Calculated properties

| compound | symmetry | method | calculated band gap E_g [eV] |
|---|---|---|---|
| braggite (PdPt3S4) | - | HSE06 | 1.27 |
| Ca1 Cs3 F5 | Immm | HSE06 | 7.61 |